Within vdW-DF, NaHf2ZrO6 [Cm] (remark: doubtful: it includes the strain energy of another functional's geometry) is found to have a formation energy referenced to the Cm phases of NaZr$_3$O$_6$ and NaHf$_3$O$_6$ of -12.23 meV/atom.